Task: estimate the r2SCAN+rVV10 with HSE06 band edges result for beryllium substituting for molybdenum in 2H-molybdenum(IV) telluride [P6_3/mmc] (remark: not converged with the cell's size; a charge may not be stable).
Answer: ZPL position for hole capture by a center of charge -1 0.64 eV, relaxation energy E_rel (hole capture, initial charge -1) 0.14 eV, mean energy of the phonons coupled to hole capture by a centre of charge -1 15 meV, lower bound on the HR factor for hole capture at charge -1 9.0, classical NMP hole-capture barrier (initial charge state -1) 0.46 eV and full width at half maximum of the emission band at 300 K for hole capture at charge -1 0.20 eV

Task: estimate the r2SCAN+rVV10 result for 2L WSSe (SeWS–SWSe, AbA BcB stacking) (compressed along the stacking direction at 1 GPa, stacking written bottom first, anions in caps) (remark: not checked against measurements).
Answer: zone-center VBM energy with the top-side vacuum level set to zero -4.703 eV, fraction of the VBM state localized on layer 1 from the bottom 47 %, fraction of the VBM state localized on layer 2 from the bottom 53 %, CB edge position (K point) vs. top vacuum level -3.558 eV, CBM weight on layer 1 from the bottom 100 % and CBM weight on layer 2 from the bottom 0.00 %

Q: What does LC-ωPBE-D3(BJ)/SMD//B3LYP-D4 give for Si–Si bond cleavage in the SiGe cluster model Si(OH)3-Si(GeH3)3 by F⁻ in aqueous solution (3 added explicit waters, c(etchant) = 1 mol/L, along the associative path) (remark: this method missed its lab check)?
A: The ΔG‡(25 °C, largest rise from reactants or any earlier minimum) is 56.1 kJ mol⁻¹ and the log10 k (Eyring, per bond, k in s⁻¹, 25 °C, 1 M etchant) is 3.0.

Q: What does HSE give for the magnesium-sodium pair (Mg_Si–Na_i) in alpha-quartz silicon(IV) oxide [P3_221] (lowest-energy structure taken separately for each charge) (remark: not checked against measurements)?
A: The acceptor ionization energy (0/−) is 2.22 eV.